Simulation summary

formula & system & functional & remark & energy of the heaped or upright form less the flat-lying form [eV] \\
\hline
cluster of 4 Sn atoms on the bare TiN(100) surface & unreacted with the surface & PBEsol & the same calculation in r2SCAN+rVV10 missed its lab check & 1.04 \\